crystal	space group	system	theory	remark	result	observed
GaB3N2P2	-	sheet, +1% uniaxial strain in its plane, at right angles to a shortest lattice vector	DFT-HSE06	-	lattice constant a 3.051 Å; lattice constant b 5.302 Å; mean distance to the nearest neighbour 1.616 Å; height between the outermost atoms 3.354 Å; shortest distance from N to its first shell of neighbours 1.377 Å; longest distance from N to its first shell of neighbours 1.426 Å	-
orthorhombic Au2PbSiSe4	I222, no. 23	-	MS0	-	volume 28 Å³ per atom	-
monoclinic Bi2Ba2O7	C2/m, no. 12	(010) biaxial strain, ε∥ = -3.6%, ε⊥ = 0	DFT-PBEsol	-	electron effective mass 0.57 electron masses	-
orthorhombic CuF2	Cmce, no. 64	-	optB88-vdW	not the ground state; doubtful: the run may have ended in a false, metastable or unconverged electronic or spin state	magnetic moment 0.0 μB per atom	-
orthorhombic Y2CsF7	Cmmm, no. 65	-	DFT-r2SCAN	-	formation energy -4.2 eV per atom	-
orthorhombic HgCl2	Cmc2_1, no. 36	-	DFT (LDA)	-	electron effective mass 0.50 electron masses	-
trigonal RhC6N6H3	P-31m, no. 162	-	DFT-PBEsol	-	computed band gap 5.4 eV	-
rhombohedral FeLa2BaO6	R-3, no. 148	-	DFT-r2SCAN	doubtful	hole mass (harmonic mean over directions) 6.255 m_e	-
rhombohedral PbSnAlKO6	R3, no. 146	-	HSE12s	-	computed band gap 1.9 eV	-
rhombohedral Al4GaN2Sb3	R3m, no. 160	-	mBEEF	-	density of states within about 0.2 eV of the Fermi level 0.158 states/eV per atom	-
cotunnite HfO2	Pnma	-	DFT-HSE06	-	computed smallest direct gap 4.931 eV	HfO2 (phase not stated): smallest direct gap = 5.9 eV
tetragonal Pd6YSb	P4/mmm, no. 123	-	DFT-PBEsol	-	computed band gap 0.0 eV	-